An O atom (in C9H21O3Ti; bonded to C and Ti, and to Ti of the surface; one of 2 alike) of the adsorbed product of the step Ti(OiPr)4 → Ti(OiPr)3* + OiPr* on clean anatase TiO2(101) surface (adsorption density 0.86 nm⁻²) was studied in PBEsol ΔSCF on r2SCAN+rVV10 geometries (remark: its lab check passed, but had no case like this; the product may have lower forms), where its O 1s core-level binding energy (CLBE, from the surface's pre-adsorption vacuum level, aligned to one measured peak) equals 537.06 eV and its binding energy offset of the oxygen 1s photoemission peak from the substrate's own peak equals 1.39 eV.
A surface O atom (bonded to 2 Hf, and to Si of the adsorbate; 0.1 Å below the adsorbate-free surface's top heavy atom) beside reacted trisilylamine (split into H6NSi2 (on Hf) and SiH3 (on O)) on HfO2(001) (monoclinic, fluorinated, bridging F: 7.6 nm⁻²) (adsorption density 0.95 nm⁻²) was studied in r2SCAN ΔSCF on r2SCAN+rVV10 geometries (remark: its lab check passed, but had no case like this; one of several forms of this termination; the surface is metastable, as it has a lower form; other products may be lower), where its O 1s core-level binding energy (CLBE, from the surface's pre-adsorption vacuum level, aligned to one measured peak) equals 537.56 eV, its binding energy offset of the oxygen 1s photoemission peak from the substrate's own peak equals 1.12 eV, its initial-state contribution to the O 1s core-level shift relative to the substrate peak equals 0.44 eV and its ΔBE_final(O 1s) vs. substrate peak equals 0.68 eV.